{"formula": "Ca4Mg3", "sg": "R-3", "case": "neutral Ca interstitial, 28-atom cell", "xc": "HISS", "density of electronic states g(E) within roughly 0.4 eV on either side of the Fermi level [states/eV per atom]": 0.655}
{"formula": "V15Al", "sg": "Pm-3m", "xc": "rMS-RPBEl", "density of electronic states g(E) within roughly 0.4 eV on either side of the Fermi level [states/eV per atom]": 1.424}
{"formula": "Sc3RuPt2", "sg": "P4/mmm", "case": "Ru_Pt[0], 24 atoms per supercell", "xc": "MS-B86bl", "density of electronic states g(E) within roughly 0.4 eV on either side of the Fermi level [states/eV per atom]": 0.377}
{"formula": "Nb3Mo3CoCu", "sg": "R3", "case": "Ru substituting for Cu, 1 in 4", "xc": "r2SCAN", "density of electronic states g(E) within roughly 0.4 eV on either side of the Fermi level [states/eV per atom]": 0.896, "spin polarization near EF [%]": 8.96, "total magnetic moment per cell [μ_B]": 7.66, "largest on-site spin moment [μ_B]": 1.569}
{"formula": "Nb3S4", "sg": "P63/m", "case": "O substituting for S (6-fold site), 1 in 16", "xc": "PBEsol", "density of electronic states g(E) within roughly 0.4 eV on either side of the Fermi level [states/eV per atom]": 0.411}
{"formula": "CeSeH", "sg": "P63/mmc", "case": "I substituting for Se, 1 in 8", "xc": "PBEsol", "density of electronic states g(E) within roughly 0.4 eV on either side of the Fermi level [states/eV per atom]": 2.213, "spin polarization near EF [%]": 79.14, "total magnetic moment per cell [μ_B]": 8.686, "largest on-site spin moment [μ_B]": 0.861}
{"formula": "ZrTi3Ge2", "sg": "I4mm", "case": "neutral N interstitial, 30-atom cell", "xc": "vdW-DF3-opt1", "density of electronic states g(E) within roughly 0.4 eV on either side of the Fermi level [states/eV per atom]": 0.895}
{"formula": "MgGa12", "sg": "Im-3", "case": "H_i[0], 26 atoms per supercell", "xc": "PBEsol", "density of electronic states g(E) within roughly 0.4 eV on either side of the Fermi level [states/eV per atom]": 0.372}
{"formula": "YbPd3", "sg": "Pm-3m", "xc": "HSE06", "density of electronic states g(E) within roughly 0.4 eV on either side of the Fermi level [states/eV per atom]": 1.626}
{"formula": "Ir3Rh", "sg": "P63/mmc", "xc": "r2SCAN", "density of electronic states g(E) within roughly 0.4 eV on either side of the Fermi level [states/eV per atom]": 1.135}
{"formula": "Ba6PtNi", "sg": "P-31c", "xc": "PBEsol", "density of electronic states g(E) within roughly 0.4 eV on either side of the Fermi level [states/eV per atom]": 0.849}
{"formula": "BaPd2Bi3", "sg": "R-3m", "case": "C_i[0], 24 atoms per supercell", "xc": "LDA", "density of electronic states g(E) within roughly 0.4 eV on either side of the Fermi level [states/eV per atom]": 0.484}
{"formula": "Ti2GeN", "sg": "R-3m", "case": "neutral Ti vacancy, 28-atom cell", "xc": "GAM", "density of electronic states g(E) within roughly 0.4 eV on either side of the Fermi level [states/eV per atom]": 0.626}
{"formula": "Ta2AlC MAX phase", "xc": "PBEsol", "density of electronic states g(E) within roughly 0.4 eV on either side of the Fermi level [states/eV per atom]": 0.322}
{"formula": "ordered Hf0.5Zr0.5Pd2In", "sg": "P-6m2", "case": "V_Zr[0], 32 atoms per supercell", "xc": "rMS-RPBEl", "density of electronic states g(E) within roughly 0.4 eV on either side of the Fermi level [states/eV per atom]": 0.597}
{"formula": "YAuSi", "sg": "P31m", "case": "Ag substituting for Au, 1 in 9", "xc": "r²SCAN+SOC", "density of electronic states g(E) within roughly 0.4 eV on either side of the Fermi level [states/eV per atom]": 0.183}